First-principles data

1. monoclinic AlGaNi2S5 [C2/m, no. 12]: r2SCAN+rVV10 density 4.15 g/cm³, energy above competing phases 40 meV/atom, cohesive energy 4.32 eV/atom
2. LiFeSeS [I212121]: r2SCAN+rVV10 density 3.44 g/cm³, energy above competing phases 4 meV/atom, cohesive energy 3.93 eV/atom
3. orthorhombic FNSSrZr [Pmmn, no. 59]: DFT-r2SCAN density 4.58 g/cm³, energy above competing phases 15 meV/atom, cohesive energy 5.96 eV/atom
4. orthorhombic N3TaZr [Cmcm, no. 63]: DFT-r2SCAN density 9.34 g/cm³, cohesive energy 7.12 eV/atom, states at Fermi level 0.036 per eV per atom
5. triclinic CoCuF7Sc [P-1, no. 2]: r2SCAN+U density 4.08 g/cm³, energy above competing phases 25 meV/atom
6. hexagonal CuLu3O5 [P-6m2, no. 187]: DFT-r2SCAN density 8.51 g/cm³, energy above competing phases 96 meV/atom, cohesive energy 6.66 eV/atom
7. α-germanium(II) telluride [R3m, no. 160]: r2SCAN+rVV10 density 6.11 g/cm³, energy above competing phases 24 meV/atom, cohesive energy 3.31 eV/atom; vs measured: density = 6.14 g/cm³, cohesive energy = 589 kJ/mol (heats of formation)
8. monoclinic Fe13Mg2O32V8 [C2/m, no. 12]: DFT-r2SCAN density 4.83 g/cm³, energy above competing phases -2 meV/atom, cohesive energy 5.63 eV/atom
9. AgSbTe2 [P-3m1]: r2SCAN+rVV10 density 6.81 g/cm³; vs measured: AgSbTe2 (Fm-3m): density = 7.12 g/cm³ (composition may be Ag19Sb29Te52)
10. Co3NiIn6 [Cm]: DFT-r2SCAN density 8.52 g/cm³, energy above competing phases 81 meV/atom, cohesive energy 3.31 eV/atom, states at Fermi level 0.37 per eV per atom
11. KSrV2O5F [P4/mmm]: DFT-r2SCAN density 4.73 g/cm³, energy above competing phases 70 meV/atom, cohesive energy 5.59 eV/atom, states at Fermi level 0.20 per eV per atom
12. Y2TaTe5 [P312]: r2SCAN+rVV10 density 6.35 g/cm³, energy above competing phases 59 meV/atom, cohesive energy 4.85 eV/atom
13. tetragonal BiIrO6Sc [P42nm, no. 102]: r2SCAN+rVV10 density 8.13 g/cm³, energy above competing phases 50 meV/atom, cohesive energy 5.27 eV/atom, states at Fermi level 0.12 per eV per atom
14. trigonal Ga2Mg2S5 [P-3m1, no. 164]: r2SCAN+rVV10 density 3.22 g/cm³, energy above competing phases 8 meV/atom, cohesive energy 4.00 eV/atom
15. orthorhombic Mg2N4SiZn2 [Pbca, no. 61]: DFT-r2SCAN density 4.29 g/cm³, energy above competing phases 52 meV/atom, cohesive energy 4.11 eV/atom
16. orthorhombic Bi3GaSe6 [Pnma, no. 62]: DFT-r2SCAN density 6.67 g/cm³, energy above competing phases 10 meV/atom, cohesive energy 2.97 eV/atom
17. orthorhombic Hf2O6Pd [Pca21, no. 29]: r2SCAN+rVV10 density 9.26 g/cm³, energy above competing phases 34 meV/atom, cohesive energy 6.59 eV/atom
18. cubic Co2O7Y2 [Fd-3m, no. 227]: r2SCAN+U density 5.70 g/cm³, energy above competing phases 56 meV/atom
19. orthorhombic GaSi2Zr [Cmmm, no. 65]: DFT-r2SCAN density 5.19 g/cm³, energy above competing phases 48 meV/atom, cohesive energy 4.92 eV/atom, states at Fermi level 0.24 per eV per atom
20. triclinic Ga2Ge3N4 [P-1, no. 2]: DFT-r2SCAN density 5.53 g/cm³, energy above competing phases 93 meV/atom, cohesive energy 4.31 eV/atom
21. orthorhombic strontium difluoride [Amm2, no. 38]: DFT-r2SCAN density 4.76 g/cm³, energy above competing phases 31 meV/atom, cohesive energy 5.39 eV/atom; vs measured: SrF2 (Fm-3m): density = 4.24 g/cm³ (293 K), cohesive energy = 367.1 kcal/mol
22. Sn6Ge [P-1]: DFT-r2SCAN density 5.57 g/cm³, energy above competing phases 17 meV/atom, cohesive energy 3.33 eV/atom, states at Fermi level 0.01 per eV per atom
23. triclinic NaCuSn2F10·2H2O [P1, no. 1]: DFT-r2SCAN density 3.72 g/cm³, energy above competing phases 45 meV/atom, cohesive energy 3.85 eV/atom
24. Th2Fe2In [Cmmm]: DFT-r2SCAN density 9.87 g/cm³, energy above competing phases 57 meV/atom, cohesive energy 4.84 eV/atom, states at Fermi level 0.83 per eV per atom
25. ZrVSbO7 [P2/c]: r2SCAN+rVV10 density 4.58 g/cm³, energy above competing phases 2 meV/atom, cohesive energy 5.91 eV/atom
26. P4S10 [P63mc]: r2SCAN+rVV10 density 1.90 g/cm³, cohesive energy 3.40 eV/atom; vs measured: P4S10 (P-1): density = 2.03 g/cm³ (given as relative density)
27. monoclinic CuSnV2 [C2/m, no. 12]: DFT-r2SCAN density 7.78 g/cm³, cohesive energy 4.16 eV/atom
28. tetragonal RhTaZn [P4/nmm, no. 129]: DFT-r2SCAN density 12.84 g/cm³, energy above competing phases 89 meV/atom, cohesive energy 5.35 eV/atom, states at Fermi level 0.49 per eV per atom
29. rhombohedral Mn2O6WZn [R3, no. 146]: r2SCAN+U+rVV10 density 6.75 g/cm³, energy above competing phases 30 meV/atom
30. triclinic Ag2CuO4P [P-1, no. 2]: r2SCAN+rVV10 density 6.04 g/cm³, energy above competing phases 38 meV/atom, cohesive energy 4.48 eV/atom, states at Fermi level 0.08 per eV per atom
31. hexagonal CeHgO3Rb [P-62m, no. 189]: DFT-r2SCAN density 6.80 g/cm³, energy above competing phases 296 meV/atom, cohesive energy 4.33 eV/atom, states at Fermi level 0.26 per eV per atom
32. rhombohedral Pt2Sb3V [R-3, no. 148]: r2SCAN+rVV10 density 9.91 g/cm³, energy above competing phases 328 meV/atom, cohesive energy 4.47 eV/atom, states at Fermi level 0.58 per eV per atom